Calculations on cotunnite (PbCl2) (Pnma) (+2.25% biaxial strain in the (010) plane, other dimensions held) with GGA-PBEsol (remark: doubtful) yield a me* of 1.10 m₀.

Calculations on YScGa6N8 (C2/m) with r2SCAN+D3(BJ)-ATM (remark: doubtful: the gap is so narrow that the bands may be inverted) yield a me* of 0.19 m₀.